Simulation summary

With r2SCAN, we obtain for an oxygen–silicon divacancy in low quartz (silica) (defect charge of -2) (remark: such values missed their lab check) an initial-state shift in O 1s core-electron binding energy (ΔCEBE) from its perfect-crystal value, for a single atom 0.7 Å from the defect center of -1.43 eV, an initial-state shift in O 1s core-electron binding energy (ΔCEBE) from its perfect-crystal value, for a single atom 2.1 Å from the defect center of -1.36 eV, an initial-state shift in O 1s core-electron binding energy (ΔCEBE) from its perfect-crystal value, for a single atom 2.3 Å from the defect center of -2.15 eV, an initial-state shift in O 1s core-electron binding energy (ΔCEBE) from its perfect-crystal value, for a single atom 3.1 Å from the defect center of -1.37 eV, an initial-state shift in O 1s core-electron binding energy (ΔCEBE) from its perfect-crystal value, for a single atom 3.2 Å from the defect center of -2.02 eV and an initial-state O 1s ΔBE referenced to the defect-free host (1 atom, distance to defect center 3.3 Å, algebraic minimum over 2 nonequivalent sites at that distance) of -1.13 eV.